Simulation summary

## RbLi2SbBr6 [R-3, No. 148], -1.6% (0001) biaxial strain
r²SCAN results
calculated smallest direct gap: 3.383 eV

## Sc2ZnGeN4 [I-4, No. 82]
HSE results
calculated smallest direct gap: 4.181 eV

## Cd5Se2Te3 [R3m, No. 160]
DFT-LDA results
remark: doubtful: the gap is so narrow that the bands may be crossed or inverted
calculated smallest direct gap: 0.105 eV

## LiGaSeS [I212121, No. 24], +0.75% (001) biaxial strain
GGA-PBEsol results
calculated smallest direct gap: 2.525 eV

## Al2BPAs2 [P3m1], -1% biaxial strain in the (0001) plane
rSCAN results
calculated smallest direct gap: 0.670 eV

## SrH2CdO2Cl2 [P3m1, No. 156]
evGW0@r²SCAN results
calculated smallest direct gap: 5.676 eV

## Sc2Se3 [C2/c, No. 15]
evGW0@r²SCAN results
calculated smallest direct gap: 2.226 eV
measured: Sc2Se3 (Fddd): band gap = 2.13 eV

## ZrSn3S6Se2 [C2/m]
HSE results
calculated smallest direct gap: 1.218 eV